a-InGaZnO4 at a low density of 5.53 g/cm³, O atom (bonded to 1 Ga and 3 Zn; 3.79 Å from the defect) at interstitial H (charge -1; as a hydroxyl; nearest metals In at 2.5 Å, Ga at 2.5 Å, Ga at 2.6 Å, Zn at 2.6 Å and In at 3.1 Å)
functional: DFT (r2SCAN)
remark: not checked against measurements; a learned potential made the glass; metals trap two of the electrons, and in HSE06 such forms are almost never as stable as charge +1; includes a lasting rearrangement of the glass; without the cell's charged background, about 0.2 eV higher per unit of positive charge; with the core hole its sign may differ
initial-state O 1s core-level binding energy shift relative to the O average in the defect-free film: -0.08 eV
initial-state chemical shift of the O 1s XPS binding energy from the same atom's defect-free value: -0.03 eV